HSE06 run on TlSe-type GaInTe2, Fe at the Ga position (FeGa), substitution level 1/8 (remark: doubtful) finished: computed largest eigenvalue gap in the neighborhood of the Fermi level = 0.723 eV, computed ε(lowest unoccupied) − ε(highest occupied) = 0.376 eV, net μ_spin per cell = 3 μ_B